Task: estimate the MACE-MPA-0 (machine-learned potential) result for Nb₂CoSi₂ (Immm).
Answer: energy of formation -0.7 eV per atom